First-principles data

| Formula | Case | Functional | Remark | Lower estimate of log10 of the relative uptake rate, Ru(0001) vs. SiOCH, at T = 150 °C | Lower estimate of log10 of the relative uptake rate, Ru(0001) vs. SiOCH, at T = 250 °C | Lower estimate of log10 of the relative uptake rate, Ru(0001) vs. SiOCH, at T = 350 °C | Upper limit of log10(R_Ru(0001)/R_SiOCH) for uptake at 150 °C | Upper limit of log10(R_Ru(0001)/R_SiOCH) for uptake at 250 °C | Upper limit of log10(R_Ru(0001)/R_SiOCH) for uptake at 350 °C |
|---|---|---|---|---|---|---|---|---|---|
| clean Ru(0001) vs. methylated amorphous SiO2 as a proxy for SiOCH, with Si-CH3 and OH densities of 2.8 and 1.4 nm⁻² | initial uptake of (1,3-cyclohexadiene)(p-cymene)ruthenium after the inhibitor acetylacetone (enol) (100 Pa; a full layer wherever it stays), precursor pressure of 10 Pa | transition-state theory on optB88-vdW//r²SCAN+rVV10 (no better than guessing on published processes) | r2SCAN+rVV10 missed its lab check on sticking probabilities; first steps on ideal surfaces, not a film's selectivity; one patch of a glass that a learned potential made; the limits are for a further step that takes 1 s or no time; the slab may have a lower form; this approach missed its lab check on selectivity; uptake on Ru(0001) is rough; uptake on SiOCH may be too low | -9.1 | -7.3 | -6.0 | -3.4 | -0.2 | 2.0 |